At the GGA-PBEsol level, a neutral Pd-on-Cu antisite (site 1 of 2) in Pd3Cu3Sn2 in Pmm2 (32-atom cell) shows a density of states N(E) averaged over approximately EF ± 0.4 eV of 0.369 states/eV per atom.